Ca2 S1 Se2 Sn1 [Imm2] (+0.75% isotropic strain within the (001) plane) was studied in DFT (PBEsol) (remark: without LO-TO splitting), where its ω$_{max}$(Γ) equals 213 cm-1.

Within DFT (PBEsol), magnesium yttrium nickel silicide (MgYNi$_2$Si$_2$) [P-3m1] is found to have a min. optical phonon freq. at Γ (imag. as negative) of 101.4 cm-1, a ρ$_{ab}$ (phonon-limited, 300 K) of 17.28 micro-ohm cm, a c-axis resistivity due to electron-phonon scattering at 300 K of 40.84 micro-ohm cm, an electron-phonon coupling constant λ of 0.504 and an electronic mean free path at T = 300 K of 5.557 nm.